crystal & case & theory & remark & core-level F 1s binding-energy shift (relative to F bonded to C in gaseous C4F6, a weighted mean over 6 such atoms, after adding the adsorbate-free surface's work function) [eV] \\
\hline
adsorbate-free Ta(110) & F atom (bonded to 3 Ta of the surface; one of 4 alike) of reacted hexafluorobutadiene (split into 4 × F (on Ta) and C4F2 (on Ta)), adsorbate coverage of 0.81 per nm² & RPBE ΔSCF on r2SCAN+rVV10 geometries & not checked against measurements; other products may be lower & -4.38 \\